Calculated properties

| Compound | Space group | Theory | Remark | Result |
|---|---|---|---|---|
| post-spinel NaO₄V₂ | - | r2SCAN+U | - | highest magnetic moment on any atom 1.46 μB; saturation magnetisation μ_0M_s 0.49 T; energy advantage of parallel spin alignment over the best alternative arrangement 16 meV per magnetic atom |
| Sr7Cu8ZnO16 | Cm | r2SCAN+U | - | highest magnetic moment on any atom 0.55 μB; saturation magnetisation μ_0M_s 0.00 T |
| AuNi₄Zr | F4̄3m, No. 216 | r²SCAN | the magnetic order is undecided | highest magnetic moment on any atom 0.21 μB; saturation magnetisation μ_0M_s 0.09 T; magnitude of the spin polarisation P at the Fermi energy 23 %; energy advantage of parallel spin alignment over the best alternative arrangement 0.0 meV per magnetic atom |
| Ga2V4O9 | P-3c1 | r2SCAN+rVV10 | - | highest magnetic moment on any atom 1.48 μB; saturation magnetisation μ_0M_s 0.00 T; energy advantage of parallel spin alignment over the best alternative arrangement -16 meV per magnetic atom |
| PdY₃ | Pnma, No. 62 | r²SCAN | - | highest magnetic moment on any atom 0.07 μB; saturation magnetisation μ_0M_s 0.07 T; magnitude of the spin polarisation P at the Fermi energy 7 % |
| IrNiO₄ | Cmmm, No. 65 | r2SCAN+U | - | highest magnetic moment on any atom 1.60 μB; saturation magnetisation μ_0M_s 0.00 T; magnitude of the spin polarisation P at the Fermi energy 0.00 %; energy advantage of parallel spin alignment over the best alternative arrangement -11 meV per magnetic atom |
| O₆UV₂ | P3̄1m, No. 162 | r2SCANh | - | highest magnetic moment on any atom 1.10 μB; saturation magnetisation μ_0M_s 0.45 T; energy advantage of parallel spin alignment over the best alternative arrangement 10 meV per magnetic atom |
| Mn₂NbP₁₂ | C2/c, No. 15 | r2SCAN+rVV10 | - | highest magnetic moment on any atom 0.46 μB; saturation magnetisation μ_0M_s 0.00 T; energy advantage of parallel spin alignment over the best alternative arrangement -30 meV per magnetic atom |
| Ti3RuO8 | Immm | r²SCAN | - | highest magnetic moment on any atom 1.08 μB; saturation magnetisation μ_0M_s 0.00 T; magnitude of the spin polarisation P at the Fermi energy 0.00 %; energy advantage of parallel spin alignment over the best alternative arrangement -34 meV per magnetic atom |
| ZnZr6N4 | P63/mmc | r²SCAN | the magnetic order is undecided | highest magnetic moment on any atom 0.07 μB; saturation magnetisation μ_0M_s 0.06 T; magnitude of the spin polarisation P at the Fermi energy 24 %; energy advantage of parallel spin alignment over the best alternative arrangement 1 meV per magnetic atom |
| GeVO4 | Cmmm | r2SCAN+U | - | highest magnetic moment on any atom 0.79 μB; saturation magnetisation μ_0M_s 0.00 T; energy advantage of parallel spin alignment over the best alternative arrangement -12 meV per magnetic atom |
| Ca3Fe2O7 | Cmc21 | r²SCAN | the magnetic order is undecided | highest magnetic moment on any atom 3.13 μB; saturation magnetisation μ_0M_s 0.00 T; magnitude of the spin polarisation P at the Fermi energy 0.00 %; energy advantage of parallel spin alignment over the best alternative arrangement -1 meV per magnetic atom |